hafnium (Hf) (space group No. 194), La in solid solution by PBEsol on r²SCAN geometries (remark: the same calculation in r2SCAN missed its lab check on differences between solutes) -> equilibrium activation energy of diffusion by vacancies, from its most stable site 2.98 eV
aluminum (Al) (space group No. 225), Rh in solid solution by DFT (r2SCAN) (remark: this method missed its lab check on differences between solutes) -> equilibrium activation energy of diffusion by vacancies, from its most stable site 2.26 eV
W (space group Pm-3n), dissolved Ta by DFT (r2SCAN) (remark: this method missed its lab check on differences between solutes) -> equilibrium activation energy of diffusion by vacancies, from its most stable site 6.91 eV
osmium (Os) (space group No. 194), Pt in solid solution by optB86b-vdW on r²SCAN geometries (remark: the same calculation in r2SCAN missed its lab check on differences between solutes) -> equilibrium activation energy of diffusion by vacancies, from its most stable site 6.02 eV
Ti (space group P63/mmc), dissolved La by PBEsol on r²SCAN geometries (remark: the same calculation in r2SCAN missed its lab check on differences between solutes) -> equilibrium activation energy of diffusion by vacancies, from its most stable site 2.30 eV
silver (Ag) (space group No. 225), Sb in solid solution by optB86b-vdW on r²SCAN geometries (remark: the same calculation in r2SCAN missed its lab check on differences between solutes) -> equilibrium activation energy of diffusion by vacancies, from its most stable site 1.45 eV
rhenium (Re) (space group No. 194), Zr in solid solution by PBEsol on r²SCAN geometries (remark: the same calculation in r2SCAN missed its lab check on differences between solutes) -> equilibrium activation energy of diffusion by vacancies, from its most stable site 4.63 eV